formula	space group	theory	result
tetragonal SnP	-	r²SCAN	Drude plasma frequency 7.4 eV; rms Fermi velocity √⟨v_F²⟩ 1.39 ×10⁶ m/s; D(E_F) including both spins 0.24 per eV per atom; λ 0.37; transport e-ph coupling strength (λ_tr) 0.43; median phonon energy weighted by α_tr²F(ω)/ω 25 meV
InNbS2	P-6m2	r²SCAN	ω_p (E ∥ a) 3.4 eV; Drude plasma energy ħω_p in the c direction 2.6 eV